Simulation summary

| Compound | Space group | Method | Surface energy [J/m2] |
|---|---|---|---|
| FeWN$_2$ (10$\bar{1}$0) surface | P6$_3$/mmc | r²SCAN | 2.60 |